CoCu intermetallic in #187, (11-20)-oriented surface, 7.4 Å thin film; DFT (PBEsol); mean nearest-neighbor separation: 2.363 angstrom; film thickness measured between the outermost atomic centers: 6.148 angstrom; shortest interatomic distance: 2.302 angstrom
MnP-type nickel monosilicide(001) surface, 5.5 Å thin film; DFT (PBEsol); mean nearest-neighbor separation: 2.224 angstrom; film thickness measured between the outermost atomic centers: 3.857 angstrom; shortest interatomic distance: 2.198 angstrom
Nb2TaCN2(110) surface in #107, 6.6 Å thin film; r2SCAN meta-GGA; mean nearest-neighbor separation: 2.133 angstrom; film thickness measured between the outermost atomic centers: 4.893 angstrom; shortest interatomic distance: 2.048 angstrom
rock-salt niobium carbide(001) surface, 4.4 Å thin film; r2SCAN meta-GGA; mean nearest-neighbor separation: 2.128 angstrom; film thickness measured between the outermost atomic centers: 2.233 angstrom; shortest interatomic distance: 2.128 angstrom
Bi3SbS2Te4(010) surface in #8, 8.4 Å thin film; DFT-LDA; mean nearest-neighbor separation: 2.707 angstrom; film thickness measured between the outermost atomic centers: 6.760 angstrom; shortest interatomic distance: 2.462 angstrom
orthorhombic GeS in Pnma, sheet, 1 layer; rev-vdW-DF2; mean nearest-neighbor separation: 2.417 angstrom; thickness between the outermost atoms: 2.579 angstrom; length of lattice vector a: 3.670 angstrom; lattice parameter b: 4.351 angstrom
Fe4Ni intermetallic in #87, (110)-oriented surface, 4.4 Å thin film; DFT (PBEsol); mean nearest-neighbor separation: 2.368 angstrom; film thickness measured between the outermost atomic centers: 3.406 angstrom; shortest interatomic distance: 2.362 angstrom
TaWSi4 (tantalum tungsten silicide) in #12, (100)-oriented surface, 16.0 Å thin film; DFT (PBE); mean nearest-neighbor separation: 2.609 angstrom; film thickness measured between the outermost atomic centers: 14.50 angstrom; shortest interatomic distance: 2.555 angstrom
LiPdAgIn in F-43m, (110) surface, 4.5 Å film; DFT (PBEsol); mean nearest-neighbor separation: 2.706 angstrom; film thickness measured between the outermost atomic centers: 2.622 angstrom; shortest interatomic distance: 2.641 angstrom
MoN in P63/mmc, (11-20) surface, 4.3 Å film; DFT (PBE); mean nearest-neighbor separation: 2.071 angstrom; film thickness measured between the outermost atomic centers: 2.735 angstrom; shortest interatomic distance: 2.044 angstrom
iron platinum, (110) slab, around 8 angstroms thick, outermost iron swapped out for molybdenum; DFT (PBEsol) (remark: doubtful); mean nearest-neighbor separation: 2.596 angstrom; thickness between the outermost atoms: 5.731 angstrom; minimum distance d_min from a substitution site to any atom in the rest of the slab: 2.609 angstrom
ScInN2 (scandium indium nitride), (110) slab, t_film ≈ 9 Å, surface ∥ parent {100}_cubic, outermost Sc → Ga; DFT (PBEsol); mean nearest-neighbor separation: 2.184 angstrom; thickness between the outermost atoms: 6.939 angstrom; minimum distance d_min from a substitution site to any atom in the rest of the slab: 2.025 angstrom
cesium strontium bromide(001) surface in #62, 16.2 Å thin film; DFT (PBEsol); mean nearest-neighbor separation: 3.083 angstrom; film thickness measured between the outermost atomic centers: 14.93 angstrom; shortest interatomic distance: 2.893 angstrom
TaWGe2Si2(010) surface in #38, 7.0 Å thin film; DFT (PBEsol); mean nearest-neighbor separation: 2.588 angstrom; film thickness measured between the outermost atomic centers: 5.192 angstrom; shortest interatomic distance: 2.487 angstrom
rubidium trisulfide(100) surface in #36, 7.6 Å thin film; DFT (PBE); mean nearest-neighbor separation: 2.566 angstrom; film thickness measured between the outermost atomic centers: 6.788 angstrom; shortest interatomic distance: 2.081 angstrom
Td-tungsten ditelluride, 2D sheet, layer number N = 1; r2SCAN+D3(BJ); mean nearest-neighbor separation: 2.744 angstrom; thickness between the outermost atoms: 4.151 angstrom; length of lattice vector a: 3.491 angstrom; lattice parameter b: 6.278 angstrom
CoNiCu in Imm2, (100) surface, 6.1 Å film; DFT (PBEsol); mean nearest-neighbor separation: 2.368 angstrom; film thickness measured between the outermost atomic centers: 4.929 angstrom; shortest interatomic distance: 2.282 angstrom
chalcopyrite copper aluminum disulfide(110) surface in #122, 3.7 Å thin film; r2SCAN meta-GGA; mean nearest-neighbor separation: 2.204 angstrom; film thickness measured between the outermost atomic centers: 2.661 angstrom; shortest interatomic distance: 2.196 angstrom
FeB-type YNi(001) surface in #62, 5.4 Å thin film; DFT (PBEsol); mean nearest-neighbor separation: 2.524 angstrom; film thickness measured between the outermost atomic centers: 4.082 angstrom; shortest interatomic distance: 2.454 angstrom
InAlPAs in P3m1, (11-20) surface, 4.1 Å film; DFT (PBEsol); mean nearest-neighbor separation: 2.382 angstrom; film thickness measured between the outermost atomic centers: 2.515 angstrom; shortest interatomic distance: 2.320 angstrom
AgCu2Sn in Cmcm, (001) surface, 8.8 Å film; DFT (PBEsol); mean nearest-neighbor separation: 2.678 angstrom; film thickness measured between the outermost atomic centers: 6.883 angstrom; shortest interatomic distance: 2.663 angstrom
BiSbSeTe2 in #12, 2D sheet, layer number N = 1; PBE+D3(BJ); mean nearest-neighbor separation: 2.982 angstrom; thickness between the outermost atoms: 7.188 angstrom; length of lattice vector a: 4.217 angstrom; lattice parameter b: 7.316 angstrom
In5P4As in I-4m2, (100) surface, 6.4 Å film; DFT (PBE); mean nearest-neighbor separation: 2.577 angstrom; film thickness measured between the outermost atomic centers: 4.887 angstrom; shortest interatomic distance: 2.547 angstrom
CuSnO2 in P4mm, sheet, 3 layers; PBE+D3(BJ); mean nearest-neighbor separation: 2.026 angstrom; thickness between the outermost atoms: 10.21 angstrom; mean interlayer distance: 4.331 angstrom